## Q³ α-cristobalite SiO₂(101) surface (4.9 SiOH nm⁻²), band of the symmetric Ru-C stretch of C bonded to O and Ru (one mode per cell) at the reacting site after the step O-H* + RuCpEt(CO)2 → O-Ru(C5H5)(CO)2* + C2H6, cell covering 1.6 square nanometres
PBEsol results
remark: such values missed their lab check in r2SCAN+rVV10; the product may have lower forms; less sure, as it couples to atoms that were held
ω_harm: 505 cm-1